Computed values

## orthorhombic GePd₂Si (Pmc2₁)
r2SCAN meta-GGA results
net spin moment: 0.00 μ_B/atom

## CsNaLiAlO3 (Cc), Na vacancy
r2SCAN, against HSE06's band edges results
E_A − E_V: 1.40 eV
deepest defect level measured from the nearest band edge: 1.40 eV